[r2SCAN+D3(BJ)] trigonal Se: density ρ = 4.856 g/cm3, nearest-neighbor distance averaged over all atoms = 2.384 angstrom, a-axis lattice constant = 4.316 angstrom, cell parameter along the c axis = 5.022 angstrom, minimum Se–neighbor distance d_min = 2.384 angstrom [measured: density 4.79 g/cm³ (metallic, 298 K), a = 4.364, c = 4.959 Å (trigonal (A8))]